{"formula": "B2 LiHg", "case": "at the lattice parameters of LiIn", "xc": "RPBE", "electronic DOS in a window of about ±0.2 eV centered on the Fermi energy [states/eV per atom]": 0.314, "average vF [10⁵ m/s]": 11.48}
{"formula": "Hf₄C₃N", "sg": "Cmmm", "case": "uniaxially strained by +3% along [100]", "xc": "TPSS", "electronic DOS in a window of about ±0.2 eV centered on the Fermi energy [states/eV per atom]": 0.165}
{"formula": "In2NSb", "sg": "P3m1", "xc": "PBE", "electronic DOS in a window of about ±0.2 eV centered on the Fermi energy [states/eV per atom]": 0.362}
{"formula": "TaGeSi", "sg": "P3₂12", "xc": "PBE", "electronic DOS in a window of about ±0.2 eV centered on the Fermi energy [states/eV per atom]": 0.354}
{"formula": "SnCuO₂", "case": "2D sheet, uniaxially strained in-plane by +4.5%, normal to a shortest lattice vector, remaining dimensions unchanged", "xc": "LDA", "remark": "doubtful", "electronic DOS in a window of about ±0.2 eV centered on the Fermi energy [states/eV per atom]": 0.417}
{"formula": "WMo₃", "sg": "P2/m", "case": "(001) in-plane biaxial strain of -1.5%", "xc": "PBE", "electronic DOS in a window of about ±0.2 eV centered on the Fermi energy [states/eV per atom]": 0.585}
{"formula": "Cu2SSe", "sg": "R3m", "xc": "PBEsol", "electronic DOS in a window of about ±0.2 eV centered on the Fermi energy [states/eV per atom]": 0.793, "average vF [10⁵ m/s]": 4.818}
{"formula": "NbMoS₃Se", "case": "2D sheet, -1% equibiaxial in-plane strain", "xc": "PW91", "electronic DOS in a window of about ±0.2 eV centered on the Fermi energy [states/eV per atom]": 0.623}
{"formula": "Co₂AgCu₂", "sg": "C2/m", "case": "uniaxially strained by +1% along [001]", "xc": "PBEsol", "electronic DOS in a window of about ±0.2 eV centered on the Fermi energy [states/eV per atom]": 0.942, "spin polarization near the Fermi level [%]": -66.39, "maximum atom-resolved spin moment [μ_B]": 1.627, "ΔE vs. the undeformed cell [meV/atom]": 0.144, "uniaxial tensile stress (negative in compression) [GPa]": 0.598}
{"formula": "LiCd3", "sg": "P63/mmc", "xc": "r2SCAN", "remark": "doubtful", "electronic DOS in a window of about ±0.2 eV centered on the Fermi energy [states/eV per atom]": 0.272}
{"formula": "HfGe2", "sg": "Cmcm", "case": "-1% biaxial strain in the (001) plane", "xc": "LAK", "electronic DOS in a window of about ±0.2 eV centered on the Fermi energy [states/eV per atom]": 0.258}
{"formula": "ZrSeTe", "sg": "P3m1", "case": "at the lattice parameters of PtSeTe", "xc": "LDA (VWN)", "remark": "doubtful: the average over energy may be far from the value at the Fermi level itself, and can even change the other way", "electronic DOS in a window of about ±0.2 eV centered on the Fermi energy [states/eV per atom]": 0.345}
{"formula": "PdNi₃Ge₄", "sg": "Pm", "xc": "r2SCAN", "electronic DOS in a window of about ±0.2 eV centered on the Fermi energy [states/eV per atom]": 0.274}
{"formula": "SrZnTaO₄", "sg": "I4mm", "case": "at the lattice parameters of SrZnRuO₄", "xc": "optB86b-vdW", "electronic DOS in a window of about ±0.2 eV centered on the Fermi energy [states/eV per atom]": 0.298}
{"formula": "HfWC", "sg": "P3m1", "xc": "rev-vdW-DF2", "electronic DOS in a window of about ±0.2 eV centered on the Fermi energy [states/eV per atom]": 0.311, "average vF [10⁵ m/s]": 2.242}
{"formula": "CuSn₂ZnO₄", "sg": "P4mm", "xc": "PBE+D3(BJ)", "remark": "doubtful", "electronic DOS in a window of about ±0.2 eV centered on the Fermi energy [states/eV per atom]": 0.331}